Computed values

S-modified Cu(111) (6.1 S nm⁻² added to the bare surface), recoil ejection of S from the surface, kick along the outward normal to the S atom, which has 3 S-Cu bonds to the surface and is outermost, 0.66 nm² cell at 0 K by r2SCAN meta-GGA → mean length of its S-Cu bonds to the surface (before the kick) 2.20 Å, Bader charge of the kicked S (before the kick) -0.52 e, mean Bader charge of the Cu bonded to it (before the kick) 0.17 e